Calculations on CuGe12Si16P3 (P1, no. 1) with HSE06 hybrid DFT yield a computed direct gap Eg^dir of 0.80 eV.